DFT results

Compound & Symmetry & Case & Functional & Result & observed \\
\hline
trigonal Sb$_{6}$SeTe$_{8}$ & #156 & - & r2SCAN+rVV10 & volume 32.2 Å³/atom & - \\
Co2Pd2Ni & I4mm & - & DFT (PBEsol) & elastic constant C11 373.7 GPa; elastic constant C12 109.5 GPa; elastic constant C13 180.3 GPa; elastic constant C33 285.3 GPa; elastic constant C44 119.8 GPa; Poisson's ratio (Hill average) 0.318 & - \\
orthorhombic TaVMn & #74 & - & DFT (PBEsol) & lattice constant a 4.918 Å; lattice constant b 4.924 Å; lattice constant c 6.760 Å; density 11.64 g/cm³; mean distance to the nearest neighbour 2.547 Å & - \\
rhombohedral KTlMnSnI$_{6}$ & #146 & - & LAK & mean electron effective mass 0.42 m_e & - \\
hexagonal ZnS & #194 & - & DFT-LDA & calculated smallest direct gap 1.601 eV & ZnS (sphalerite, F-43m): band gap 3.54 eV (298 K) \\
tetragonal Rb$_{2}$In$_{2}$PbSn & #99 & - & MACE-MPA-0 (machine-learned potential) & lowest optical phonon at the zone centre (negative if imaginary) 41.35 cm⁻¹ & - \\
tetragonal Ti$_{2}$Ir$_{2}$Co$_{2}$ZnAl & #115 & - & DFT (PBEsol) & volume 13.0 Å³/atom & - \\
tetragonal Sn$_{2}$Cd$_{3}$SeTe$_{4}$ & #107 & - & DFT (r2SCAN) & formation energy -0.38 eV/atom & - \\
rhombohedral Li$_{2}$HCl & #166 & +1% isotropic strain within the (0001) plane & DFT-LDA & calculated band gap 3.76 eV & - \\
monoclinic TlZn$_{2}$I$_{5}$ & #5 & - & DFT-LDA & mean electron effective mass 0.84 m_e & - \\
cubic Ba$_{2}$SnTiO$_{6}$ & #225 & -4.5% uniaxial deformation along [110], cell otherwise fixed & PET-MAD-S 1.6 (machine-learned potential) & energy relative to the unstrained cell 28.88 meV/atom; uniaxial stress, positive in tension -16.17 GPa & - \\
rhombohedral InNi$_{4}$Ga$_{3}$ & #166 & +4.5% axial strain in the [11$\bar{2}$0] direction & DFT-LDA & density of states within about 0.2 eV of the Fermi level 0.443 states/eV per atom & - \\